Simulation summary

Task: estimate the HSE06 on r2SCAN geometries result for an O atom (bonded to 3 In; 3.49 Å from the defect) at an O vacancy (charge +2; the missing O was bonded to 3 In and 1 Zn; nearest metals In at 2.4 Å, In at 2.6 Å, Zn at 2.8 Å, In at 3.2 Å and Zn at 3.3 Å) in low-density amorphous structure of InGaZnO₄ at 5.24 grams per cubic centimetre (remark: such values missed their lab check; a learned potential made the glass; includes a lasting rearrangement of the glass).
Answer: ¹⁷O quadrupolar coupling constant C_Q 6.28 MHz

Q: What does HSE06 on r2SCAN geometries give for an O atom (bonded to 2 In and 1 Ga; 2.55 Å from the defect) at an O vacancy (charge +2; the missing O was bonded to 2 In, 1 Ga and 1 Zn; nearest metals Zn at 1.9 Å, In at 2.3 Å, In at 2.5 Å, Ga at 2.5 Å and Ga at 3.6 Å) in amorphous indium gallium zinc oxide with an atomic ratio of In:Ga:Zn = 10:1:1 (remark: such values missed their lab check; a learned potential made the glass)?
A: The ¹⁷O quadrupolar coupling constant C_Q is 5.33 MHz.

Q: What does r²SCAN give for an O atom (bonded to 1 In, 2 Ga and 1 Zn; to 1 In and 2 Ga without the defect; 3.40 Å from the defect) at an O vacancy holding one H (charge -1; as H on metal; the missing O was bonded to 1 In, 1 Ga and 2 Zn; nearest metals Zn at 2.1 Å, In at 2.3 Å, Zn at 2.3 Å, Ga at 2.5 Å and Ga at 3.4 Å) in amorphous indium gallium zinc oxide with an atomic ratio of In:Ga:Zn = 1:1:2 (remark: such values missed their lab check; a learned potential made the glass; metals trap two of the electrons, and in HSE06 such forms are almost never as stable as charge +1; includes a lasting rearrangement of the glass)?
A: The ¹⁷O quadrupolar coupling constant C_Q is 1.87 MHz and the EFG asymmetry parameter η is 0.48.

Q: What does r²SCAN give for an O atom (bonded to 1 In and 2 Ga; 3.64 Å from the defect) at interstitial H (charge -1; as a hydroxyl; nearest metals Ga at 2.3 Å, Zn at 2.3 Å, In at 2.6 Å, Ga at 2.8 Å and Ga at 3.0 Å) in amorphous indium gallium zinc oxide with an atomic ratio of In:Ga:Zn = 1:2:1 (remark: such values missed their lab check; a learned potential made the glass; it may ionize in a larger cell; metals trap two of the electrons, and in HSE06 such forms are almost never as stable as charge +1)?
A: The ¹⁷O quadrupolar coupling constant C_Q is 3.78 MHz and the EFG asymmetry parameter η is 0.85.

Q: What does r²SCAN give for an O atom (bonded to 1 Ga and 2 Zn; 3.60 Å from the defect) at an O vacancy holding one H (charge -1; as H on metal; the missing O was bonded to 2 Ga and 2 Zn; nearest metals Ga at 1.8 Å, Zn at 2.6 Å, Zn at 2.8 Å, Zn at 3.3 Å and Zn at 3.4 Å) in amorphous Ga-Zn oxide (Ga:Zn = 1:2) (remark: such values missed their lab check; a learned potential made the glass; metals trap two of the electrons, and in HSE06 such forms are almost never as stable as charge +1; includes a lasting rearrangement of the glass)?
A: The ¹⁷O quadrupolar coupling constant C_Q is 5.55 MHz and the EFG asymmetry parameter η is 0.45.

Q: What does LAK on r2SCAN geometries give for an O atom (bonded to 1 In, 1 Ga and 1 Zn; 3.06 Å from the defect) at interstitial H (charge -1; as H on metal; nearest metals In at 1.7 Å, Ga at 2.5 Å, Ga at 2.6 Å, Zn at 3.2 Å and Ga at 3.3 Å) in amorphous In-Ga-Zn oxide (In:Ga:Zn = 2:2:1) (remark: such values missed their lab check; a learned potential made the glass; usually not the lowest form at this charge; includes a lasting rearrangement of the glass; the sign means little, as η is near 1)?
A: The ¹⁷O quadrupolar coupling constant C_Q is -3.08 MHz.

Q: What does r²SCAN give for an O atom (bonded to 3 In at 2.11 to 2.13 Å) in a-In₂O₃ (quenched structure 3, no defects) (remark: such values missed their lab check; a learned potential made the glass)?
A: The ¹⁷O quadrupolar coupling constant C_Q is 2.54 MHz and the EFG asymmetry parameter η is 0.76.

Task: estimate the r²SCAN result for an O atom (bonded to 4 Zn; 3.52 Å from the defect) at interstitial H (charge -1; as a hydroxyl; nearest metals Zn at 2.2 Å, Zn at 2.4 Å, Zn at 2.4 Å, Zn at 2.4 Å and Zn at 2.4 Å) in a-InZnO (In:Zn = 1:3) (remark: such values missed their lab check; a learned potential made the glass; it may ionize in a larger cell; metals trap two of the electrons, and in HSE06 such forms are almost never as stable as charge +1).
Answer: ¹⁷O quadrupolar coupling constant C_Q 1.77 MHz and EFG asymmetry parameter η 0.51

Task: estimate the r²SCAN result for an O atom (bonded to 3 In and 1 Zn at 1.97 to 2.30 Å) in amorphous indium gallium zinc oxide with an atomic ratio of In:Ga:Zn = 3:1:1 (quenched structure 3, no defects) (remark: such values missed their lab check; a learned potential made the glass).
Answer: ¹⁷O quadrupolar coupling constant C_Q 2.48 MHz and EFG asymmetry parameter η 0.74

Q: What does HSE06 on r2SCAN geometries give for an O atom (neighbours Ga at 1.95 Å (which has 4 O), Zn at 2.08 Å (4 O), In at 2.12 Å (6 O), In at 2.27 Å (6 O); 2.77 Å from the defect) at an O vacancy holding two H (charge 0; as two H on metals; the missing O was bonded to 2 In, 1 Ga and 1 Zn; nearest metals Zn at 1.9 Å, In at 2.2 Å, Ga at 2.3 Å, In at 2.6 Å and Zn at 3.1 Å) in amorphous In-Ga-Zn oxide (In:Ga:Zn = 2:1:2) (remark: such values missed their lab check; a learned potential made the glass; includes a lasting rearrangement of the glass; the sign means little, as η is near 1)?
A: The ¹⁷O quadrupolar coupling constant C_Q is -2.95 MHz and the EFG asymmetry parameter η is 0.96.

Task: estimate the r²SCAN result for an O atom (bonded to 2 In and 1 Ga; 2.00 Å from the defect) at an O vacancy holding two H (charge +2; as one H on metal and a hydroxyl; the missing O was bonded to 2 In, 1 Ga and 1 Zn; nearest metals Ga at 1.8 Å, In at 2.2 Å, Zn at 2.5 Å, In at 2.5 Å and In at 3.6 Å) in amorphous indium gallium zinc oxide with an atomic ratio of In:Ga:Zn = 2:3:1 (remark: such values missed their lab check; a learned potential made the glass).
Answer: ¹⁷O quadrupolar coupling constant C_Q 5.08 MHz and EFG asymmetry parameter η 0.42

Task: estimate the LAK on r2SCAN geometries result for an O atom (bonded to 3 Ga; 2.50 Å from the defect) at interstitial H (charge +1; as a hydroxyl; nearest metals Ga at 2.4 Å, Ga at 2.5 Å, Ga at 2.8 Å, Ga at 3.3 Å and Ga at 3.3 Å) in a-Ga₂O₃ (remark: such values missed their lab check; a learned potential made the glass; includes a lasting rearrangement of the glass).
Answer: ¹⁷O quadrupolar coupling constant C_Q 5.45 MHz